Q: What does PET-OMat-S (machine-learned potential) give for wurtzite indium nitride?
A: The ΔH_f is 0.03 eV atom⁻¹.
Measurements on it find a formation enthalpy of -4.8 kcal/mol (298 K).

Q: What does DFT-PBEsol give for cubic C3GeW4 in P-43m?
A: The mean density of states in a window of roughly ±0.2 eV centred on E_F is 0.465 states/eV per atom.

Task: estimate the DFT (r2SCAN) result for EuCd2PSb in P3m1 (remark: doubtful).
Answer: mean density of states in a window of roughly ±0.2 eV centred on E_F 0.144 states/eV per atom and spin polarisation near the Fermi level 78.38 %

Task: estimate the DFT-PBE result for tetragonal Ba2O4Ru in I4/mmm (fixed Sr2RuO4 cell).
Answer: mean density of states in a window of roughly ±0.2 eV centred on E_F 0.526 states/eV per atom

Q: What does HSE06@PBE give for rhombohedral CaMgOS in R3m (at a pressure of 7.5 GPa)?
A: The theoretical E_g is 3.49 eV.

Q: What does PBE+D3(BJ) give for trigonal GaIn3Se4 in P3m1 (uniaxially strained by +1% along [11-20])?
A: The strain energy is 0.488 meV per atom and the σ_uniaxial (tensile > 0) is 0.579 GPa.

Task: estimate the GLLB-SC result for a 2D sheet of MoS3SeW (uniaxial strain of +1.6% in the sheet plane, transverse to the shortest primitive vector).
Answer: electron effective mass 0.37 m_e

Task: estimate the DFT (r2SCAN) result for WMoO6 in P4/nmm (+1% biaxial strain in the (001) plane) (remark: doubtful).
Answer: strain energy 3.680 meV per atom

Task: estimate the PBE+D3(BJ) result for InGaSSe in P-6m2 (at 4 GPa) (remark: without LO-TO splitting).
Answer: highest optical phonon frequency at Γ 350 cm-1

Task: estimate the DFT-PBE result for tetragonal CoFeLa2O6 in P4/mmm.
Answer: net magnetic moment μ 0.45 Bohr magnetons per atom

Q: What does r2SCAN+rVV10 give for Fe2Mo in P63/mmc (remark: doubtful: it includes the strain energy of another functional's geometry)?
A: The ΔH_f is 0.23 eV atom⁻¹.

Q: What does GW (G0W0@PBE) give for B4 magnesium sulfide?
A: The theoretical E_g is 5.11 eV.

Task: estimate the PBE+D3(BJ) result for trigonal Ag4Li2S3 in P-3m1.
Answer: theoretical E_g 0.00 eV

Q: What does PBE+D3 give for hexagonal As2Cd3Cs2Se in P6/mmm (remark: doubtful: it includes the strain energy of another functional's geometry)?
A: The ΔH_f is 0.12 eV atom⁻¹.

Task: estimate the DFT (LDA) result for rhombohedral AsBrNaY in R3m (at a pressure of 2 GPa) (remark: without LO-TO splitting).
Answer: highest optical phonon frequency at Γ 218 cm-1

Task: estimate the DFT-PBE result for hexagonal Co3P2Sc in P6/mmm (shear strain of +1.2% between the [1-100] and [0001] directions).
Answer: mean density of states in a window of roughly ±0.2 eV centred on E_F 0.640 states/eV per atom, spin polarisation near the Fermi level 13.67 %, maximum local spin moment 0.052 μ_B, strain energy 0.533 meV per atom and shear component of the stress tensor 1.138 GPa